compound; space group; theory; energy of mixing from GaSe and GaS in the P-6m2 structure [meV/atom]
ordered GaSe0.75S0.25; Cm; rev-vdW-DF2; 5.630